Within DFT (r2SCAN), the (111) surface of Cu3Au-type VPt3 (13.6-Å-thick slab) is found to have a surface energy of 1.9 J/m2.
The (010) surface of W3Mo intermetallic (space group Cmmm, no. 65) (8.9-Å-thick slab) was studied in DFT-PBEsol, where its work function equals 4.8 eV.
Within HSE06@PBE, the (100) surface of B3Al2As5 (space group C2, no. 5) (4.1-Å-thick slab) is found to have a calculated band gap of 0.7 eV.
the scandium aluminum nitride Sc5AlN6 (space group C2/m, no. 12) was studied in DFT-PBE, where its shortest distance between two atoms equals 2.150 Å.
The (11-20) surface of tin germanide SnGe3 (space group R3m, no. 160) (H-passivated thin film, t = 8.5 Å) was studied in DFT-PBE, where its calculated smallest direct gap equals 0.690 eV.
Within DFT-PBE, a neutral Si-on-Cu antisite in Cu2CoSiS4 (space group I-42m) (32-atom cell, from the pure elements) (remark: not the ground state) is found to have a formation energy of 1.5 eV.
Within DFT (r2SCAN), As substituting for P (3-fold site) in MoNiP (space group P-62m) (1 in 9) is found to have a density of states within about 0.4 eV of the Fermi level of 0.649 states/eV per atom.
Within DFT-PBE, CoPd intermetallic (space group P4/mmm, no. 123) is found to have a density of states within about 0.4 eV of the Fermi level of 1.259 states/eV per atom, a spin polarisation near the Fermi level of -77.35 %, a largest spin moment on one atom of 1.999 μB, a Drude plasma energy (mean over directions) of 6.578 eV, a Drude plasma energy (in the basal plane) of 6.593 eV and a Drude plasma energy (along c) of 6.547 eV. Experiment gives CoPd (phase not stated) an ordered moment of 1.97 μB (for Co, neutron diffraction).